DFT results

PBEsol run on WGeSi (I4mm), As substituting for Ge, 1 in 9 finished: average DOS within approximately ±0.4 eV of the Fermi level = 0.211 states/eV per atom
MACE-MPA-0 (machine-learned potential) run on alpha-quartz GeO2 (P3221), (0001) surface, 11.4 Å film finished: specific surface energy = 0.4 J/m²
r²SCAN run on Co3NiSi8 (Pm-3m), neutral Si-on-Co antisite, 24-atom cell finished: average DOS within approximately ±0.4 eV of the Fermi level = 0.219 states/eV per atom
PBEsol run on trigonal Zn2CdTe3 (P3m1, no. 156), neutral Zn antisite on the Cd site (ZnCd), vs. pure elements, 24 atoms/cell finished: energy of formation = -0.1 eV